Computed values

Calculations on the reaction N-H* + MoO2Cl2 → N-MoO2Cl* + HCl at a full inhibitor layer of butyltrihydroxysilane (bound by Si(nBu)(OH)3 + NH2* → SiC4H11O3* + NH3; 3.4 per nm²) on amorphous Si3N4 with 4.3 NH2 and 4.3 NH per nm² (1.16 nm² cell, gas at 10 Pa) with transition-state theory on ωB97M-V//r2SCAN+rVV10 (remark: not checked against measurements; an unconfirmed saddle; its edge-sharing tetrahedra may be unusually reactive; one patch of a glass that a learned potential made; the slab has a lower form; with estimated vibrations) yield a log10 k_fwd (k_fwd in s⁻¹, adsorbed reactant) at 400 °C of -4.0.
With transition-state theory on rev-vdW-DF2//r2SCAN+rVV10, we obtain for the reaction [C2H5S]* + HfCp(NMe2)3 → NMe2* + [C2H5S]Hf(C5H5)(NMe2)2 (HfCp(NMe2)3 = (cyclopentadienyl)tris(dimethylamido)hafnium) at a full inhibitor layer of diethyl sulfide (bound by Et2S → C2H5S* + C2H5*; 2.7 per nm²) on clean (110) surface of tungsten (surface cell area 1.48 nm², p = 10 Pa) (remark: not checked against measurements; from a constrained structure, not a true saddle; with estimated vibrations) a log10 k_fwd (k_fwd in s⁻¹, adsorbed reactant) at 250 °C of -17.2.
With transition-state theory on optB88-vdW//r2SCAN+rVV10, we obtain for the reaction O-H* + Mo(PhEt)2 → O-Mo(PhEt)(PhEt·H)* (Mo(PhEt)2 = bis(ethylbenzene)molybdenum) at a full inhibitor layer of acetic acid (bound by AcOH + OH* → C2H3O2* + H2O; 3.4 per nm²) on a-SiO2 (4.1 OH/nm²) (surface cell area 1.45 nm², p = 10 Pa) (remark: not checked against measurements; a spectator ligand has slipped on or left its metal; one patch of a glass that a learned potential made; the slab has a lower form; with estimated vibrations) a log10 k_fwd (k_fwd in s⁻¹, adsorbed reactant) at 250 °C of -5.1.
Calculations on the reaction [C6H6N]* + AlMe2(OiPr) → Me* + [C6H6N]AlMe(OiPr) (AlMe2(OiPr) = isopropoxodimethylaluminium) at a full inhibitor layer of aniline (bound by aniline + OH* → C6H6N* + H2O; 4.5 per nm²) on amorphous Al2O3 with 7.2 OH per nm² (1.11 nm² cell, gas at 10 Pa) with transition-state theory on HSE06-D3(BJ)//r2SCAN+rVV10 (remark: not checked against measurements; a higher saddle may lie on the way; an unconfirmed saddle; one patch of a glass that a learned potential made; the slab has a lower form; with estimated vibrations) yield a log10 k_fwd (k_fwd in s⁻¹, adsorbed reactant) at 250 °C of -18.5.
Calculations on the reaction [C6H5N]H* + Hf(NMe2)4 → [C6H5N]Hf(NMe2)3* + HNMe2 (Hf(NMe2)4 = tetrakis(dimethylamido)hafnium) at a full inhibitor layer of aniline (bound by aniline + OH* → C6H6N* + H2O; 2.7 per nm²) on a-TiO2 (4.1 OH/nm²) (surface cell area 1.46 nm², p = 10 Pa) with transition-state theory on optB88-vdW//r2SCAN+rVV10 (remark: not checked against measurements; one patch of a glass that a learned potential made; with estimated vibrations) yield a log10 k_fwd (k_fwd in s⁻¹, adsorbed reactant) at 250 °C of -3.6.
With transition-state theory on rev-vdW-DF2//r2SCAN+rVV10, we obtain for the reaction HfCl4 → HfCl3* + Cl* at a full inhibitor layer of iodoethane (bound by EtI → C2H5* + I*; 1.7 per nm²) on a-HfO2 (6.7 OH/nm²) (surface cell area 1.19 nm², p = 10 Pa) (remark: not checked against measurements; one patch of a glass that a learned potential made; with estimated vibrations) a log10 k_fwd (k_fwd in s⁻¹, adsorbed reactant) at 250 °C of 2.5.
With transition-state theory on optB88-vdW//r2SCAN+rVV10, we obtain for the reaction [C4H9S]* + Ru(cymene)(chd) → [C4H9S]Ru(cymene)* + chd (Ru(cymene)(chd) = (1,3-cyclohexadiene)(p-cymene)ruthenium) at a full inhibitor layer of butanethiol (bound by BuSH → C4H9S* + ½ H2; 5.7 per nm²) on clean (0001) surface of ruthenium (surface cell area 1.57 nm², p = 10 Pa) (remark: not checked against measurements; from a constrained structure, not a true saddle; with estimated vibrations) a log10 k_fwd (k_fwd in s⁻¹, adsorbed reactant) at 250 °C of -64.3.
With transition-state theory on rev-vdW-DF2//r2SCAN+rVV10, we obtain for the reaction Mo(NMe2)4 → C8H23MoN4* + H* (by C-H scission; Mo(NMe2)4 = tetrakis(dimethylamido)molybdenum) at a full inhibitor layer of aniline (bound by aniline → C6H6N* + ½ H2; 2.6 per nm²) on bare Mo(110) (1.54 nm² cell, gas at 10 Pa) (remark: not checked against measurements; an unconfirmed saddle; the inhibitors move aside, over an unknown barrier; with estimated vibrations) a log10 k_fwd (k_fwd in s⁻¹, adsorbed reactant) at 250 °C of -8.2.